DFT results

Within r2SCAN+rVV10, MgPTe3 [C2/m, monoclinic] is found to have a vibrational Helmholtz free energy at 50 K of 29 meV atom⁻¹, a vibrational Helmholtz free energy at 100 K of 22 meV atom⁻¹, a vibrational Helmholtz free energy at 200 K of -2 meV atom⁻¹, a vibrational Helmholtz free energy at 298 K of -38 meV atom⁻¹, a vibrational Helmholtz free energy at 600 K of -188 meV atom⁻¹ and a vibrational Helmholtz free energy at 1000 K of -448 meV atom⁻¹.

Within DFT (r2SCAN), stannite CuZn2GaS4 is found to have a vibrational Helmholtz free energy at 50 K of 40 meV atom⁻¹, a vibrational Helmholtz free energy at 100 K of 37 meV atom⁻¹, a vibrational Helmholtz free energy at 200 K of 21 meV atom⁻¹, a vibrational Helmholtz free energy at 298 K of -5 meV atom⁻¹, a vibrational Helmholtz free energy at 600 K of -125 meV atom⁻¹ and a vibrational Helmholtz free energy at 1000 K of -342 meV atom⁻¹.

GeNb2O6 [Cc, monoclinic] was studied in DFT (r2SCAN), where its vibrational Helmholtz free energy at 50 K equals 66 meV atom⁻¹, its vibrational Helmholtz free energy at 100 K equals 65 meV atom⁻¹, its vibrational Helmholtz free energy at 200 K equals 56 meV atom⁻¹, its vibrational Helmholtz free energy at 298 K equals 39 meV atom⁻¹, its vibrational Helmholtz free energy at 600 K equals -47 meV atom⁻¹ and its vibrational Helmholtz free energy at 1000 K equals -217 meV atom⁻¹.

Within DFT (r2SCAN), hexagonal Li3Sb [P63/mmc] is found to have a vibrational Helmholtz free energy at 50 K of 43 meV atom⁻¹, a vibrational Helmholtz free energy at 100 K of 41 meV atom⁻¹, a vibrational Helmholtz free energy at 200 K of 26 meV atom⁻¹, a vibrational Helmholtz free energy at 298 K of 2 meV atom⁻¹, a vibrational Helmholtz free energy at 600 K of -112 meV atom⁻¹ and a vibrational Helmholtz free energy at 1000 K of -322 meV atom⁻¹.

ThPdIn [P-62m, hexagonal] was studied in DFT (r2SCAN), where its vibrational Helmholtz free energy at 50 K equals 18 meV atom⁻¹, its vibrational Helmholtz free energy at 100 K equals 11 meV atom⁻¹, its vibrational Helmholtz free energy at 200 K equals -18 meV atom⁻¹, its vibrational Helmholtz free energy at 298 K equals -58 meV atom⁻¹, its vibrational Helmholtz free energy at 600 K equals -227 meV atom⁻¹ and its vibrational Helmholtz free energy at 1000 K equals -511 meV atom⁻¹.

Sn7Te10 [R-3m] was studied in r2SCAN+rVV10, where its vibrational Helmholtz free energy at 50 K equals 15 meV atom⁻¹, its vibrational Helmholtz free energy at 100 K equals 7 meV atom⁻¹, its vibrational Helmholtz free energy at 200 K equals -25 meV atom⁻¹, its vibrational Helmholtz free energy at 298 K equals -69 meV atom⁻¹, its vibrational Helmholtz free energy at 600 K equals -248 meV atom⁻¹ and its vibrational Helmholtz free energy at 1000 K equals -546 meV atom⁻¹.

Within r2SCAN+rVV10, SrAg2SiSe3S [P1, triclinic] is found to have a vibrational Helmholtz free energy at 50 K of 28 meV atom⁻¹, a vibrational Helmholtz free energy at 100 K of 21 meV atom⁻¹, a vibrational Helmholtz free energy at 200 K of -4 meV atom⁻¹, a vibrational Helmholtz free energy at 298 K of -41 meV atom⁻¹, a vibrational Helmholtz free energy at 600 K of -195 meV atom⁻¹ and a vibrational Helmholtz free energy at 1000 K of -459 meV atom⁻¹.

Within r2SCAN+rVV10, RbTaCl6 [C2/c, monoclinic] is found to have a vibrational Helmholtz free energy at 50 K of 29 meV atom⁻¹, a vibrational Helmholtz free energy at 100 K of 23 meV atom⁻¹, a vibrational Helmholtz free energy at 200 K of -1 meV atom⁻¹, a vibrational Helmholtz free energy at 298 K of -36 meV atom⁻¹, a vibrational Helmholtz free energy at 600 K of -186 meV atom⁻¹ and a vibrational Helmholtz free energy at 1000 K of -443 meV atom⁻¹.

TiRh3 [Pm-3m, cubic] was studied in DFT (r2SCAN), where its vibrational Helmholtz free energy at 50 K equals 32 meV atom⁻¹, its vibrational Helmholtz free energy at 100 K equals 30 meV atom⁻¹, its vibrational Helmholtz free energy at 200 K equals 13 meV atom⁻¹, its vibrational Helmholtz free energy at 298 K equals -14 meV atom⁻¹, its vibrational Helmholtz free energy at 600 K equals -140 meV atom⁻¹ and its vibrational Helmholtz free energy at 1000 K equals -366 meV atom⁻¹.

Within DFT (r2SCAN), YRu2Ge2 [I4/mmm, tetragonal] is found to have a vibrational Helmholtz free energy at 50 K of 33 meV atom⁻¹, a vibrational Helmholtz free energy at 100 K of 30 meV atom⁻¹, a vibrational Helmholtz free energy at 200 K of 12 meV atom⁻¹, a vibrational Helmholtz free energy at 298 K of -16 meV atom⁻¹, a vibrational Helmholtz free energy at 600 K of -145 meV atom⁻¹ and a vibrational Helmholtz free energy at 1000 K of -375 meV atom⁻¹.

Cu(BF4)2 [C2/m, monoclinic] was studied in r2SCAN+rVV10, where its vibrational Helmholtz free energy at 50 K equals 82 meV atom⁻¹, its vibrational Helmholtz free energy at 100 K equals 79 meV atom⁻¹, its vibrational Helmholtz free energy at 200 K equals 67 meV atom⁻¹, its vibrational Helmholtz free energy at 298 K equals 49 meV atom⁻¹, its vibrational Helmholtz free energy at 600 K equals -41 meV atom⁻¹ and its vibrational Helmholtz free energy at 1000 K equals -213 meV atom⁻¹.

cubic La2O3 was studied in DFT (r2SCAN), where its vibrational Helmholtz free energy at 50 K equals 47 meV atom⁻¹, its vibrational Helmholtz free energy at 100 K equals 45 meV atom⁻¹, its vibrational Helmholtz free energy at 200 K equals 32 meV atom⁻¹, its vibrational Helmholtz free energy at 298 K equals 10 meV atom⁻¹, its vibrational Helmholtz free energy at 600 K equals -97 meV atom⁻¹ and its vibrational Helmholtz free energy at 1000 K equals -297 meV atom⁻¹.

4H-ZnSe was studied in DFT (r2SCAN), where its vibrational Helmholtz free energy at 50 K equals 28 meV atom⁻¹, its vibrational Helmholtz free energy at 100 K equals 23 meV atom⁻¹, its vibrational Helmholtz free energy at 200 K equals 2 meV atom⁻¹, its vibrational Helmholtz free energy at 298 K equals -31 meV atom⁻¹, its vibrational Helmholtz free energy at 600 K equals -174 meV atom⁻¹ and its vibrational Helmholtz free energy at 1000 K equals -423 meV atom⁻¹.

Within DFT (r2SCAN), GaP [P4_2/mnm, tetragonal] is found to have a vibrational Helmholtz free energy at 50 K of 45 meV atom⁻¹, a vibrational Helmholtz free energy at 100 K of 43 meV atom⁻¹, a vibrational Helmholtz free energy at 200 K of 29 meV atom⁻¹, a vibrational Helmholtz free energy at 298 K of 6 meV atom⁻¹, a vibrational Helmholtz free energy at 600 K of -104 meV atom⁻¹ and a vibrational Helmholtz free energy at 1000 K of -309 meV atom⁻¹.

Within DFT (r2SCAN), Li3TaO4 [C2/m, monoclinic] is found to have a vibrational Helmholtz free energy at 50 K of 70 meV atom⁻¹, a vibrational Helmholtz free energy at 100 K of 69 meV atom⁻¹, a vibrational Helmholtz free energy at 200 K of 62 meV atom⁻¹, a vibrational Helmholtz free energy at 298 K of 48 meV atom⁻¹, a vibrational Helmholtz free energy at 600 K of -30 meV atom⁻¹ and a vibrational Helmholtz free energy at 1000 K of -189 meV atom⁻¹.

Bi(HSeO3)(SeO3) [Cc, monoclinic] was studied in r2SCAN+rVV10, where its vibrational Helmholtz free energy at 50 K equals 87 meV atom⁻¹, its vibrational Helmholtz free energy at 100 K equals 84 meV atom⁻¹, its vibrational Helmholtz free energy at 200 K equals 71 meV atom⁻¹, its vibrational Helmholtz free energy at 298 K equals 51 meV atom⁻¹, its vibrational Helmholtz free energy at 600 K equals -44 meV atom⁻¹ and its vibrational Helmholtz free energy at 1000 K equals -223 meV atom⁻¹.

Within DFT (r2SCAN), Bi2CrO6 [Aea2] is found to have a vibrational Helmholtz free energy at 50 K of 60 meV atom⁻¹, a vibrational Helmholtz free energy at 100 K of 56 meV atom⁻¹, a vibrational Helmholtz free energy at 200 K of 41 meV atom⁻¹, a vibrational Helmholtz free energy at 298 K of 18 meV atom⁻¹, a vibrational Helmholtz free energy at 600 K of -90 meV atom⁻¹ and a vibrational Helmholtz free energy at 1000 K of -288 meV atom⁻¹.

Within DFT (r2SCAN), SrRu2O8 [R-3] is found to have a vibrational Helmholtz free energy at 50 K of 62 meV atom⁻¹, a vibrational Helmholtz free energy at 100 K of 58 meV atom⁻¹, a vibrational Helmholtz free energy at 200 K of 42 meV atom⁻¹, a vibrational Helmholtz free energy at 298 K of 18 meV atom⁻¹, a vibrational Helmholtz free energy at 600 K of -93 meV atom⁻¹ and a vibrational Helmholtz free energy at 1000 K of -294 meV atom⁻¹.

Pb2CdI6 [P-31m, trigonal] was studied in r2SCAN+rVV10, where its vibrational Helmholtz free energy at 50 K equals 10 meV atom⁻¹, its vibrational Helmholtz free energy at 100 K equals -2 meV atom⁻¹, its vibrational Helmholtz free energy at 200 K equals -42 meV atom⁻¹, its vibrational Helmholtz free energy at 298 K equals -94 meV atom⁻¹, its vibrational Helmholtz free energy at 600 K equals -298 meV atom⁻¹ and its vibrational Helmholtz free energy at 1000 K equals -628 meV atom⁻¹.

Within DFT (r2SCAN), LaPdP [P6_3/mmc, hexagonal] is found to have a vibrational Helmholtz free energy at 50 K of 27 meV atom⁻¹, a vibrational Helmholtz free energy at 100 K of 22 meV atom⁻¹, a vibrational Helmholtz free energy at 200 K of 0.0 meV atom⁻¹, a vibrational Helmholtz free energy at 298 K of -33 meV atom⁻¹, a vibrational Helmholtz free energy at 600 K of -178 meV atom⁻¹ and a vibrational Helmholtz free energy at 1000 K of -430 meV atom⁻¹.

Within DFT (r2SCAN), BaCuScS3 [Cmcm] is found to have a vibrational Helmholtz free energy at 50 K of 34 meV atom⁻¹, a vibrational Helmholtz free energy at 100 K of 31 meV atom⁻¹, a vibrational Helmholtz free energy at 200 K of 13 meV atom⁻¹, a vibrational Helmholtz free energy at 298 K of -15 meV atom⁻¹, a vibrational Helmholtz free energy at 600 K of -143 meV atom⁻¹ and a vibrational Helmholtz free energy at 1000 K of -372 meV atom⁻¹.

CdBeTe2 [Pmc2_1, orthorhombic] was studied in r2SCAN+rVV10, where its vibrational Helmholtz free energy at 50 K equals 33 meV atom⁻¹, its vibrational Helmholtz free energy at 100 K equals 27 meV atom⁻¹, its vibrational Helmholtz free energy at 200 K equals 4 meV atom⁻¹, its vibrational Helmholtz free energy at 298 K equals -30 meV atom⁻¹, its vibrational Helmholtz free energy at 600 K equals -174 meV atom⁻¹ and its vibrational Helmholtz free energy at 1000 K equals -424 meV atom⁻¹.

Within DFT (r2SCAN), Y4IrIn [F-43m, cubic] is found to have a vibrational Helmholtz free energy at 50 K of 20 meV atom⁻¹, a vibrational Helmholtz free energy at 100 K of 14 meV atom⁻¹, a vibrational Helmholtz free energy at 200 K of -13 meV atom⁻¹, a vibrational Helmholtz free energy at 298 K of -51 meV atom⁻¹, a vibrational Helmholtz free energy at 600 K of -213 meV atom⁻¹ and a vibrational Helmholtz free energy at 1000 K of -488 meV atom⁻¹.

Within DFT (r2SCAN), Sr(PF6)F [P-1] is found to have a vibrational Helmholtz free energy at 50 K of 68 meV atom⁻¹, a vibrational Helmholtz free energy at 100 K of 66 meV atom⁻¹, a vibrational Helmholtz free energy at 200 K of 53 meV atom⁻¹, a vibrational Helmholtz free energy at 298 K of 34 meV atom⁻¹, a vibrational Helmholtz free energy at 600 K of -61 meV atom⁻¹ and a vibrational Helmholtz free energy at 1000 K of -241 meV atom⁻¹.

Y2Cu2O5 [Pnma, orthorhombic] was studied in DFT (r2SCAN), where its vibrational Helmholtz free energy at 50 K equals 59 meV atom⁻¹, its vibrational Helmholtz free energy at 100 K equals 57 meV atom⁻¹, its vibrational Helmholtz free energy at 200 K equals 47 meV atom⁻¹, its vibrational Helmholtz free energy at 298 K equals 29 meV atom⁻¹, its vibrational Helmholtz free energy at 600 K equals -65 meV atom⁻¹ and its vibrational Helmholtz free energy at 1000 K equals -245 meV atom⁻¹.

RhSeF [P3m1, trigonal] was studied in r2SCAN+rVV10, where its vibrational Helmholtz free energy at 50 K equals 40 meV atom⁻¹, its vibrational Helmholtz free energy at 100 K equals 37 meV atom⁻¹, its vibrational Helmholtz free energy at 200 K equals 23 meV atom⁻¹, its vibrational Helmholtz free energy at 298 K equals -1 meV atom⁻¹, its vibrational Helmholtz free energy at 600 K equals -117 meV atom⁻¹ and its vibrational Helmholtz free energy at 1000 K equals -329 meV atom⁻¹.

Y2Ti4O11 [C2/c, monoclinic] was studied in DFT (r2SCAN), where its vibrational Helmholtz free energy at 50 K equals 71 meV atom⁻¹, its vibrational Helmholtz free energy at 100 K equals 69 meV atom⁻¹, its vibrational Helmholtz free energy at 200 K equals 62 meV atom⁻¹, its vibrational Helmholtz free energy at 298 K equals 47 meV atom⁻¹, its vibrational Helmholtz free energy at 600 K equals -33 meV atom⁻¹ and its vibrational Helmholtz free energy at 1000 K equals -195 meV atom⁻¹.

Within r2SCAN+U, AgCrF4 [P2_1/c, monoclinic] is found to have a vibrational Helmholtz free energy at 50 K of 49 meV atom⁻¹, a vibrational Helmholtz free energy at 100 K of 46 meV atom⁻¹, a vibrational Helmholtz free energy at 200 K of 30 meV atom⁻¹, a vibrational Helmholtz free energy at 298 K of 5 meV atom⁻¹, a vibrational Helmholtz free energy at 600 K of -109 meV atom⁻¹ and a vibrational Helmholtz free energy at 1000 K of -318 meV atom⁻¹.

V3Co20B6 [Fm-3m, cubic] was studied in DFT (r2SCAN), where its vibrational Helmholtz free energy at 50 K equals 53 meV atom⁻¹, its vibrational Helmholtz free energy at 100 K equals 52 meV atom⁻¹, its vibrational Helmholtz free energy at 200 K equals 42 meV atom⁻¹, its vibrational Helmholtz free energy at 298 K equals 24 meV atom⁻¹, its vibrational Helmholtz free energy at 600 K equals -71 meV atom⁻¹ and its vibrational Helmholtz free energy at 1000 K equals -255 meV atom⁻¹.

ZnC2S2O6F6 [R-3, rhombohedral] was studied in r2SCAN+rVV10, where its vibrational Helmholtz free energy at 50 K equals 96 meV atom⁻¹, its vibrational Helmholtz free energy at 100 K equals 93 meV atom⁻¹, its vibrational Helmholtz free energy at 200 K equals 83 meV atom⁻¹, its vibrational Helmholtz free energy at 298 K equals 65 meV atom⁻¹, its vibrational Helmholtz free energy at 600 K equals -18 meV atom⁻¹ and its vibrational Helmholtz free energy at 1000 K equals -178 meV atom⁻¹.

Within DFT (r2SCAN), zinc-blende ZnO is found to have a vibrational Helmholtz free energy at 50 K of 59 meV atom⁻¹, a vibrational Helmholtz free energy at 100 K of 57 meV atom⁻¹, a vibrational Helmholtz free energy at 200 K of 46 meV atom⁻¹, a vibrational Helmholtz free energy at 298 K of 27 meV atom⁻¹, a vibrational Helmholtz free energy at 600 K of -68 meV atom⁻¹ and a vibrational Helmholtz free energy at 1000 K of -251 meV atom⁻¹.

Zr2NiRuBi2 [I-42d, tetragonal] was studied in DFT (r2SCAN), where its vibrational Helmholtz free energy at 50 K equals 28 meV atom⁻¹, its vibrational Helmholtz free energy at 100 K equals 24 meV atom⁻¹, its vibrational Helmholtz free energy at 200 K equals 3 meV atom⁻¹, its vibrational Helmholtz free energy at 298 K equals -28 meV atom⁻¹, its vibrational Helmholtz free energy at 600 K equals -168 meV atom⁻¹ and its vibrational Helmholtz free energy at 1000 K equals -413 meV atom⁻¹.